Simulation summary

[AM05] ordered Mg₀.₃₇₅Cd₀.₁₂₅Zn₀.₅O (space group C2), Al at the Zn position (Al_Zn) (site 2 of 3), 25% Al: calculated largest gap near E_F = 1.556 eV, calculated HOMO-LUMO gap = 0.000 eV
[r²SCAN+D3(BJ)-ATM] ordered Cd₀.₂₅Zn₀.₇₅S₀.₅Te₀.₅ (space group Cm): calculated largest gap near E_F = 0.487 eV, calculated HOMO-LUMO gap = 0.487 eV
[HISS] ordered AlP₀.₂Sb₀.₈ (space group I4̄): calculated largest gap near E_F = 2.028 eV, calculated HOMO-LUMO gap = 2.028 eV
[HSE06] La₃AgSnS₇ (lanthanum silver tin sulfide) (space group P6₃), As at the S position (As_S) (site 3 of 3), 1 in 28: calculated largest gap near E_F = 1.435 eV, calculated HOMO-LUMO gap = 0.990 eV, net μ_spin per cell = 1 Bohr magnetons, largest on-site spin moment = 0.377 Bohr magnetons
[r²SCAN+rVV10] ClFGe (space group P1): calculated largest gap near E_F = 4.343 eV, calculated HOMO-LUMO gap = 4.343 eV
[LDA] Sr₂Sn₃O₈ (strontium tin oxide) (space group C2/m), Br at the O position (Br_O) (site 2 of 3), 1 in 16: calculated largest gap near E_F = 1.998 eV, calculated HOMO-LUMO gap = 0.000 eV
[r²SCAN+D4] ordered Ga₀.₈₇₅Al₀.₁₂₅As₀.₂₅Sb₀.₇₅ (space group Cm): calculated largest gap near E_F = 0.557 eV, calculated HOMO-LUMO gap = 0.557 eV
[r²SCAN] Mg2Zn4S3Se3 (space group Cm), neutral Zn vacancy (site 4 of 4), 24-atom cell (remark: doubtful: the moment doesn't fit the electron count, so bands are partly filled on this k-mesh): calculated largest gap near E_F = 2.309 eV, calculated HOMO-LUMO gap = 0.000 eV